crystal  space group  case  theory  effective mass of electrons [mₑ]  expt.
Na4IF3  Pm-3m  -  LDA  0.43  -
K5Na3S4  P-43m  -  LDA  0.32  -
perovskite KMgF3  Pm-3m  at 9 GPa  r2SCAN  0.51  -
half-Heusler TiNiGe  F-43m  -  WC  0.90  -
AlN  -  ε_biax = -1% in the (0001) plane  r2SCAN+rVV10  0.31  -
chalcopyrite LiGaTe2  -  -  r2SCAN  0.51  -
RbYTe2  R-3m  -  r2SCAN  0.47  -
GaP  -  ε_biax = -1.5% in the (001) plane  PBE+D3(BJ)  0.32  GaP (F-43m): electron mass = 0.25 m_e (n-type, cyclotron mass, B along [100], pulsed-field cyclotron resonance)
LaYO3  P3m1  at 6 GPa  r2SCAN  0.98  -
InAl2PAs2  I-4m2  +1.5% biaxial strain in the (001) plane  PBEsol  0.10  -
rock salt SrO  -  -  LDA  0.49  electron mass = 0.77 m_e (polaron, Hall mobility)
low quartz (SiO2)  -  ε_biax = -1% in the (0001) plane  LDA  0.59  SiO2 (amorphous): electron mass = 0.5 m_e (film, tunnelling effective mass, thermally grown thin oxide, Fowler-Nordheim tunnelling)